Computed values

Nb$_{4}$AuSiC$_{2}$ (11$\bar{2}$0) surface [P$\bar{6}$m2, no. 187], d$_{slab}$ = 6.3 Å by HSEsol => density of states within about 0.2 eV of the Fermi level 0.350 states/eV per atom